Computed values

Within r2SCAN, Si diffusion by exchange with a vacancy in Au (space group Fm3̄m) (occupying the Au lattice site, associated with a missing Au atom) is found to have a q_Bader(Si) at the transition state of 1.00 e, a μ(Si) at the transition state of 0 μ_B, a V_rel (saddle point) of -5.5 Å3 and a d_min(Si-Au) at the TS of 2.45 Å.
Within r2SCAN, Si_Ni substitutional defect in amorphous Ni₅₀Ta₅₀ (sample mean, one value per site) (remark: a learned potential made the glass) is found to have a Bader charge on the Si atom of -0.56 e, a Bader atomic volume of Si of 14.2 Å3, a magnetic moment of the silicon atom, m(Si) of 0 μ_B and a distance from Si to its nearest neighbor of 2.27 Å.